DFT results

- C$_2$H$_5$ on Mo(321): rev-vdW-DF2 shortest C–Mo bond length between adsorbate and surface 2.25 Å, shortest H–Mo bond length between adsorbate and surface 2.02 Å, maximum C–H bond distance in the adsorbate 1.17 Å, adsorbate C–C bond length 1.52 Å